Computed values

crystal, symmetry, case, theory, remark, result, experiment
WSnS2Se2, P-6m2, "substitutional lead on the tin site, 1 of 4 replaced", rVV10, -, substitution energy E_sub 0.39 eV, -
kesterite-type Cu2ZnSnSe4, -, "substitutional rhenium on the tin site, 1 of 5 replaced", r2SCAN, -, substitution energy E_sub 2.43 eV, -
Pd-Ni compound Pd5Ni, R32, "(10-10) face, 6.7 Å slab", PBEsol, -, surface energy σ 1.92 J/m², -
vacancy-ordered double perovskite Rb2ZrCl6, Fm-3m, "(111) surface, 11.7 Å film", r2SCAN, -, ionization potential (IP) 7.26 eV, -
In6PAs5, R3, "substitutional oxygen on the arsenic site (site 2 of 3), 1 of 20 replaced", HISS, doubtful, net spin magnetisation per cell 1 μ_B, -
Ti-Mo-Ni compound Ti2MoNi, P4/mmm, "(1 1 0) face, 4.4 Å slab", PBEsol+DMFT, -, maximum PM-phase persistent d-shell moment 0.150 μ_B; maximum instantaneous local moment of a d shell 1.787 μ_B; quasi-particle mass in units of the bare band mass 1.204, -
Ca2AlGeAs, P2_1/m, -, r2SCAN, -, average volume per atom 24.6 Å3/atom, -
cerium silicide (CeSi2), I4_1/amd, "(1 1 0) face, 10.0 Å slab", r²SCAN+SOC, doubtful: it includes the strain energy of another functional's geometry, surface energy σ 1.00 J/m², -
Ba-Sr-Mg-Ag compound BaSrMg5Ag5, Pmmm, -, r2SCAN, -, average distance from Ba to its 18 nearest neighbors 3.681 angstrom, -
strontium telluride (SrTe2), I4/mcm, "(1 0 0) face, 6.9 Å slab", N12-SX, -, ionization potential (IP) 5.47 eV, -
Sc-Ni-Au compound ScNi2Au, P4/mmm, "neutral gold-on-scandium antisite defect, 32-site supercell", r2SCAN, -, mean radial displacement of the defect's first coordination shell (positive outward) 0.013 angstrom; largest displacement of a host atom 0.022 angstrom, -
lithium iodide (LiI), Fm-3m, "(1 1 0) face, 8.4 Å slab", MS-PBEl, -, ionization potential (IP) 6.14 eV, LiI (Fm-3m): ionisation energy = 7.3 eV (photoemission threshold)